SiO2 on 4H-SiC(0001) and (000-1), C atom (bonded to 1 C at 1.48 Å and 4 Si at 1.70 to 2.06 Å; 2.4 Å from the defect's centre; 4.0 Å into the 4H-SiC from the interface at the C face (000-1) of 4H-SiC) at interstitial C (charge -2; 5.9 Å into the 4H-SiC from the interface at the C face (000-1) of 4H-SiC) in a stack by HSE06 hybrid DFT (remark: one small model of the interface; includes a wider rearrangement of the stack; atoms move off their sites) => ground-state IAO charge of C -0.98 e